Computed values

HSE06 run on ordered Mg0.75Cd0.25Te in P-43m, #215, Si interstitial (Si(i)), an ordered alloy finished: distance from the Si atom to its nearest neighbour, Te (charge +2) = 2.90 Å, distance from the Si atom to its nearest neighbour, Cd (charge +1) = 2.65 Å, distance from the Si atom to its nearest neighbour, Cd (charge 0) = 2.48 Å, distance from the Si atom to its nearest neighbour, Cd (charge -1) = 2.50 Å, distance from the Si atom to its nearest neighbour, Cd (charge -2) = 2.48 Å